Simulation summary

## single N-for-O substitution in an amorphous InGaZnO4 model obtained by cooling at 3 K ps⁻¹, O site, original bond lengths 1.98 Å (Zn) and 2.15, 2.17, 2.19 Å (In)
DD-PBE0 results
remark: a learned potential made the glass; not checked against measurements, and a related check on crystals missed; one site in one model
reaction energy E_r for occupying the vacant O site from ½N2 (charge state going from 0 to -1, electron chemical potential at the CBM, negative if downhill): -0.15 eV
reaction energy E_r for occupying the vacant O site from ½N2 (charge state going from +2 to -1, electron chemical potential at the CBM, negative if downhill): -0.34 eV